DFT results

crystal  space group  method  result
BaCa2RhO5  No. 71  r2SCAN + SOC  orbital moment of Rh for c-axis magnetisation 0.050 μB; orbital moment μ_L of Rh for b-axis magnetisation 0.047 μB
Ba2Pd6ZnB  No. 166  r²SCAN  mean atoms-in-molecules (AIM) basin volume for Ba 24.4 Å³; mean atoms-in-molecules (AIM) basin volume for Pd 20.5 Å³; mean atoms-in-molecules (AIM) basin volume for Zn 15.8 Å³; mean atoms-in-molecules (AIM) basin volume for B 6.9 Å³
YScSb2  Pmmn  r2SCAN+rVV10  volume per atom 27.4 Å³ per atom
C22H32N2NiO10  No. 1  r2SCAN+rVV10  nitrogen 2p occupation number per atom 3.3; mean energy of the filled nitrogen 2p states measured from the valence band edge -5.17 eV; hydrogen 1s occupation number per atom 0.6; mean energy of the filled hydrogen 1s states measured from the valence band edge -6.09 eV; nickel 3d occupation number per atom 8.3; mean energy of the filled nickel 3d states measured from the valence band edge -1.62 eV
Y6Rh2S  No. 14  r²SCAN  intraband plasma frequency 1.73 eV; Fermi-surface rms average of v_F 1.76 ×10⁵ m/s; product of resistivity and mean free path 31.8 ×10⁻¹⁶ Ω m²; lowest free-carrier plasma energy 1.47 eV; ω_p,max 1.96 eV; figure of merit ρλ along the optimal transport axis 25.6 ×10⁻¹⁶ Ω m²
TiSn2Se6  No. 12  r2SCAN + SOC  spin-orbit-induced spin splitting in the valence band 0.00 meV; VB spin-splitting coefficient α 0.00 eV Å; magnitude of the conduction-band spin splitting 0.00 meV; conduction-band spin-splitting coefficient α 0.00 eV Å
KMoH2Br8  P-1  r2SCAN+U+rVV10  calculated band gap 0.28 eV
pyrite-type CdS2  Pa-3  r²SCAN  cadmium 4d occupation number per atom 10; mean energy of the filled cadmium 4d states measured from the valence band edge -8.50 eV; sulfur 3p occupation number per atom 4.7; mean energy of the filled sulfur 3p states measured from the valence band edge -3.64 eV